Computed values

## La3Fe2RuCo6 in C2/m
AM05 results
remark: doubtful: it includes the strain energy of another functional's geometry
energy of mixing ΔE$_{mix}$ (reference states: LaRuCo$_2$ and LaFeCo$_2$, both in space group R$\bar{3}$m): -1.485 meV atom⁻¹